formula & symmetry & case & theory & computed minimum vertical band gap [eV] \\
\hline
SiGe (001) surface & #62 & H-capped slab of thickness 3.4 Å & HSEsol & 2.119 \\
cesium magnesium chloride & - & film with its surfaces parallel to the (11-20) planes, film thickness ~7 Å, plane indexed on the ordered lattice & r2SCAN meta-GGA & 5.627 \\